Simulation summary

Ti<sub>2</sub>Fe<sub>3</sub>Al (#123)
functional: PET-OMat-S (machine-learned potential)
elastic constant C44: 79.47 GPa
Poisson's ratio (Hill average): 0.265
longitudinal speed of sound in a polycrystal: 6.801 km/s
transverse speed of sound in a polycrystal: 3.844 km/s
elastic Debye temperature: 548.1 K

Al<sub>3</sub>CoNi (#156), on the lattice of Al3NiPt
functional: PET-OMat-S (machine-learned potential)
elastic constant C44: 63.41 GPa
Poisson's ratio (Hill average): 0.213
longitudinal speed of sound in a polycrystal: 6.230 km/s
transverse speed of sound in a polycrystal: 3.763 km/s
elastic Debye temperature: 501.2 K

CrFe<sub>5</sub>Zn<sub>2</sub> (#139)
functional: PBEsol
remark: doubtful
elastic constant C44: 151.3 GPa
Poisson's ratio (Hill average): 0.257
longitudinal speed of sound in a polycrystal: 6.339 km/s
transverse speed of sound in a polycrystal: 3.624 km/s
elastic Debye temperature: 537.3 K

Mo<sub>4</sub>Al<sub>2</sub>CN (#162)
functional: PET-OMat-S (machine-learned potential)
elastic constant C44: 103.3 GPa
Poisson's ratio (Hill average): 0.368
longitudinal speed of sound in a polycrystal: 6.259 km/s
transverse speed of sound in a polycrystal: 2.857 km/s
elastic Debye temperature: 407.4 K

Ti<sub>3</sub>VRu<sub>4</sub> (#123)
functional: MACE-MPA-0 (machine-learned potential)
elastic constant C44: 88.93 GPa
Poisson's ratio (Hill average): 0.323
longitudinal speed of sound in a polycrystal: 6.520 km/s
transverse speed of sound in a polycrystal: 3.331 km/s
elastic Debye temperature: 457.4 K

Co<sub>2</sub>Ni<sub>9</sub>As (#123)
functional: PET-OMat-S (machine-learned potential)
elastic constant C44: 96.68 GPa
Poisson's ratio (Hill average): 0.320
longitudinal speed of sound in a polycrystal: 5.656 km/s
transverse speed of sound in a polycrystal: 2.910 km/s
elastic Debye temperature: 435.6 K

CsKPb2As2 (P3m1)
functional: PET-OMat-S+D3(BJ) (machine-learned potential)
elastic constant C44: 15.31 GPa
Poisson's ratio (Hill average): 0.268
longitudinal speed of sound in a polycrystal: 2.601 km/s
transverse speed of sound in a polycrystal: 1.466 km/s
elastic Debye temperature: 148.6 K

Ni<sub>3</sub>AgCu<sub>2</sub> (#156)
functional: EAM (force field)
elastic constant C44: 32.52 GPa
Poisson's ratio (Hill average): 0.354
longitudinal speed of sound in a polycrystal: 4.405 km/s
transverse speed of sound in a polycrystal: 2.095 km/s
elastic Debye temperature: 302.0 K

Nb<sub>3</sub>AlN<sub>2</sub> (#194)
functional: SevenNet-l3i5 (machine-learned potential)
elastic constant C44: 97.09 GPa
Poisson's ratio (Hill average): 0.331
longitudinal speed of sound in a polycrystal: 6.132 km/s
transverse speed of sound in a polycrystal: 3.080 km/s
elastic Debye temperature: 435.4 K

V3Fe2 (P4/mmm)
functional: PET-OMat-S (machine-learned potential)
elastic constant C44: 70.21 GPa
Poisson's ratio (Hill average): 0.352
longitudinal speed of sound in a polycrystal: 6.223 km/s
transverse speed of sound in a polycrystal: 2.974 km/s
elastic Debye temperature: 432.9 K

Mg2Co2Ge (P4/mbm)
functional: r2SCAN
remark: doubtful
elastic constant C44: 52.11 GPa
Poisson's ratio (Hill average): 0.282
longitudinal speed of sound in a polycrystal: 5.782 km/s
transverse speed of sound in a polycrystal: 3.184 km/s
elastic Debye temperature: 431.3 K

Rb2CaMgSb2 (P-4m2), on the lattice of Rb2CaMgBi2
functional: PET-OMat-S+D3(BJ) (machine-learned potential)
elastic constant C44: 9.11 GPa
Poisson's ratio (Hill average): 0.221
longitudinal speed of sound in a polycrystal: 3.021 km/s
transverse speed of sound in a polycrystal: 1.809 km/s
elastic Debye temperature: 177.2 K

HgCd3S3Te (R3m)
functional: PET-MAD-S 1.6 (machine-learned potential)
elastic constant C44: 13.31 GPa
Poisson's ratio (Hill average): 0.370
longitudinal speed of sound in a polycrystal: 3.568 km/s
transverse speed of sound in a polycrystal: 1.619 km/s
elastic Debye temperature: 179.6 K

Cd3Hg2S3Te2 (I-4m2)
functional: Stillinger-Weber (force field)
elastic constant C44: 29.12 GPa
Poisson's ratio (Hill average): 0.303
longitudinal speed of sound in a polycrystal: 3.600 km/s
transverse speed of sound in a polycrystal: 1.915 km/s
elastic Debye temperature: 209.3 K

TaNbCo4 (P-3m1)
functional: PET-OMat-S (machine-learned potential)
elastic constant C44: 75.14 GPa
Poisson's ratio (Hill average): 0.298
longitudinal speed of sound in a polycrystal: 5.486 km/s
transverse speed of sound in a polycrystal: 2.942 km/s
elastic Debye temperature: 419.8 K

Ti3Mo2Cu (P-3m1)
functional: EAM (force field)
elastic constant C44: 50.33 GPa
Poisson's ratio (Hill average): 0.305
longitudinal speed of sound in a polycrystal: 5.667 km/s
transverse speed of sound in a polycrystal: 3.004 km/s
elastic Debye temperature: 394.9 K

Cs<sub>3</sub>Ag<sub>2</sub>I (#123)
functional: LDA
remark: doubtful: it relaxed to a cell whose proportions differ from the given one's by over 8%
elastic constant C44: 8.73 GPa
Poisson's ratio (Hill average): 0.267
longitudinal speed of sound in a polycrystal: 2.265 km/s
transverse speed of sound in a polycrystal: 1.276 km/s
elastic Debye temperature: 125.5 K

Ru2Co4Cu (R3m)
functional: MACE-MPA-0 (machine-learned potential)
elastic constant C44: 88.80 GPa
Poisson's ratio (Hill average): 0.287
longitudinal speed of sound in a polycrystal: 5.978 km/s
transverse speed of sound in a polycrystal: 3.267 km/s
elastic Debye temperature: 471.9 K

HfSi5N8 (I-4)
functional: GFN1-xTB (tight binding)
remark: doubtful: the cell is unstable against strain in DFT
elastic constant C44: 80.93 GPa
Poisson's ratio (Hill average): 0.343
longitudinal speed of sound in a polycrystal: 7.739 km/s
transverse speed of sound in a polycrystal: 3.781 km/s
elastic Debye temperature: 568.0 K

Y<sub>4</sub>Ag<sub>2</sub>ZnGa (#166)
functional: PET-OMat-S (machine-learned potential)
elastic constant C44: 24.83 GPa
Poisson's ratio (Hill average): 0.307
longitudinal speed of sound in a polycrystal: 4.005 km/s
transverse speed of sound in a polycrystal: 2.112 km/s
elastic Debye temperature: 244.8 K

BaPbI (#166)
functional: vdW-DF-cx
elastic constant C44: 10.16 GPa
Poisson's ratio (Hill average): 0.312

ZrCo5 (F-43m)
functional: PBEsol
elastic constant C44: 90.32 GPa
largest spin moment on one atom: 1.670 μB
Poisson's ratio (Hill average): 0.326
longitudinal speed of sound in a polycrystal: 6.012 km/s
transverse speed of sound in a polycrystal: 3.058 km/s
elastic Debye temperature: 444.1 K

TiCoAl (#189)
functional: SevenNet-l3i5 (machine-learned potential)
elastic constant C44: 60.23 GPa
Poisson's ratio (Hill average): 0.402
longitudinal speed of sound in a polycrystal: 6.441 km/s
transverse speed of sound in a polycrystal: 2.608 km/s
elastic Debye temperature: 370.0 K

Na<sub>2</sub>BeGeAs<sub>2</sub> (#156)
functional: PET-OMAD-S (machine-learned potential)
elastic constant C44: 1.61 GPa
Poisson's ratio (Hill average): 0.350